First-principles data

Calculations on the Mo-vacancy pair (MoIn–VIn) in c-indium oxide (charge +1, spin 1/2, on the In site with 6 O at a mean 2.18 Å and the In site with 6 O at a mean 2.19 Å, about C1 symmetry, nucleus: In with 6 O at 2.07 to 2.30 Å, 2.3 Å from the atom with the most spin) with r²SCAN on HSE06 geometries (remark: this charge is never the stable one) yield a quadrupole coupling eQVzz/h of ¹¹⁵In of 97.0 MHz and a net spin on the atom (in its Voronoi cell) of -0.006 electrons.